Calculated properties

Task: estimate the r2SCAN result for beta-NaAlO<sub>2</sub>.
Answer: largest Pockels coefficient 1.35 pm/V, largest n3r 5.37 pm/V and largest n3r over the permittivity along the field 0.87 pm/V